HfSiC2 (space group R3m), ε_[0001] = +1%, uniaxial | HSE06@PBE | computed minimum direct band gap 2.118 eV
VNb3N4 (space group P-6m2) | DFT-PBEsol | density 7.908 g/cc | ⟨d_NN⟩ 2.166 Å | unit cell dimension a 2.890 Å | cell parameter along the c axis 11.20 Å | ⟨d⟩ from the Nb site to its 6 NNs 2.202 Å